Simulation summary

compound, symmetry, case, method, remark, result
B-Ta2O5, C2/c, "(001) surface, d_slab = 8.0 Å", MS2, doubtful: it includes the strain energy of another functional's geometry, surface energy σ 1.59 J/m2
IrRh2Pt, P4/mmm, -, r²SCAN+SOC, -, mean atomic volume 14.2 Å^3/atom
Mn2NiO8, P-3, "sheet, 2 layers", r²SCAN+rVV10, -, electron affinity (EA) 7.10 eV
MgMoF5, C2/c, -, r²SCAN, not the ground state, lattice constant a 8.618 Å; cell length b 6.393 Å; lattice parameter c 7.507 Å
Ti2ZnO, Cmcm, "(001) surface, d_slab = 4.1 Å", r²SCAN, -, surface energy σ 1.44 J/m2
YbCuSb, P63/mmc, "Zn substituting for Cu, 1 in 8", r²SCAN, -, lattice constant a 4.432 Å; lattice parameter c 7.909 Å; average distance from the dopant site to its 3 nearest neighbors 2.604 Å; relative change in volume per atom 0.577 %
BaIr2, P4332, "(001) surface, d_slab = 8.4 Å", HSE06, doubtful: it includes the strain energy of another functional's geometry, surface energy σ 1.30 J/m2
Zr5AlPb2, I4/mcm, "(101) surface, d_slab = 12.3 Å", PBEsol, -, surface energy σ 1.68 J/m2
Ti2MoAl, P4/mmm, "(110) surface, d_slab = 9.1 Å", rev-vdW-DF2, doubtful: it includes the strain energy of another functional's geometry, surface energy σ 2.32 J/m2
AcTlI, -, "Tl(I)⁰ defect in a sheet, 24 atoms per supercell", HSE06, doubtful, maximum site-projected spin moment 0.663 μB
Pb4Ti2ZrSnO12, Fmm2, -, LDA, doubtful, harmonic average of the effective mass of holes over crystal directions 0.560 m_0
IrSnSe, P21/c, -, r²SCAN, -, harmonic average of the effective mass of holes over crystal directions 0.345 m_0
MnCo2NiPt4, Fmm2, -, MACE-MPA-0 (machine-learned potential), -, mean atomic volume 13.9 Å^3/atom
Cu10Zn8InSn, I4/mmm, -, PBEsol, -, mean atomic volume 13.2 Å^3/atom
Ca2Mg2Cu, R-3m, "(11-20) surface, d_slab = 7.8 Å", HISS, -, work function Φ 3.30 eV
Ba2CuGa7, C222, "Sn(Ga) defect (site 1 of 5), 1 out of 21", r²SCAN, -, DOS near EF (about ±0.4 eV) 0.320 states/eV per atom
SrCa2Mg2Ga2, R-3m, "(11-20) surface, d_slab = 12.1 Å", r²SCAN, -, work function Φ 3.38 eV
Pd2AuZn, Fm-3m, "(110) surface, 6.6 Å film", HSE06, -, DOS near EF (about ±0.2 eV) 0.205 states/eV per atom
Zr2FeIn, -, "(110)-oriented film, thickness ≈ 9 Å, indices referred to the ordered cell", PBEsol, -, work function Φ 4.11 eV
Zr2CoS4, Cm, "(010) surface, d_slab = 8.9 Å", r²SCAN, -, maximum site-projected spin moment 1.886 μB
In6NP2As3, P1, "Se(As) defect (site 1 of 3), 1 out of 12", r²SCAN, doubtful, ΔE_sub -0.77 eV
Zn3S2Se, P-4m2, -, HSE06, -, theoretical largest spacing between adjacent energy levels near the Fermi level 2.782 eV; theoretical energy gap between occupied and unoccupied states 2.782 eV
CaGa4O7, C2/c, -, PBEsol, -, formation energy -2.14 eV per atom
NiGe2, Fm-3m, "neutral H interstitial, 24-atom cell, Ge-rich", PBEsol, -, defect formation energy 1.03 eV
Hf2SiAsTe2, P-4m2, "two-dimensional (2D) nanosheet, 2-layer", HSE06+D3(BJ), -, DOS near EF (about ±0.2 eV) 0.183 states/eV per atom
Sr2Cu2SSeF2, P4mm, "Zn(Cu) defect, 1 out of 8", vdW-DF3-opt1, -, ΔE_sub 1.15 eV
L12 Fe3Ga, -, -, PBEsol+DMFT, -, max. long-lived d moment (PM state) 1.780 μB; largest equal-time local magnetic moment of any d shell 2.325 μB
ordered Hf0.25Zr0.75Sb0.5P0.5, P3m1, -, PET-OMat-S (machine-learned potential), -, mean atomic volume 21.2 Å^3/atom
Mo3VS6Se2, P-6m2, "Mo(S)⁰ defect (site 2 of 3), 36 atoms per supercell", LDA, "doubtful: the moment doesn't fit the electron count, so bands are partly filled on this k-mesh", total spin magnetic moment of the cell 4.614 μB; maximum site-projected spin moment 1.717 μB
Y2AuCuSi2, P-6m2, "Zn(Cu) defect, 1 out of 4", PBEsol, -, ΔE_sub 0.08 eV
Cs2ThCl6, P-3m1, "Cl(i)⁰ defect, 27 atoms per supercell", rev-vdW-DF2, -, total spin magnetic moment of the cell 1 μB; maximum site-projected spin moment 0.288 μB
TaNi3, P63/mmc, "Mo(Ta) defect, 1 out of 6", PBEsol, -, ΔE_sub 1.22 eV